Computed values

r2SCAN+D3(BJ) predicts that a (010)-oriented surface of GaO (gallium(II) oxide) [Immm, orthorhombic] (9.9 Å film) has a calculated minimum direct energy gap of 2.641 eV.

HISS+SOC predicts that zirconium palladium aluminum antimonide (Zr$_2$Pd$_2$AlSb) [I$\bar{4}$2d, tetragonal] has a calculated minimum direct energy gap of 0.770 eV and a hole effective mass (harmonic mean over directions) of 0.638 m0.

HISS gives a (010)-oriented surface of SrWO$_4$ (strontium tungsten oxide) [P2/c, monoclinic] (17.3 Å film) a calculated minimum direct energy gap of 5.746 eV.

HSE06 predicts that S$_4$SeSr$_5$ [C2/m, monoclinic] has a calculated minimum direct energy gap of 3.679 eV.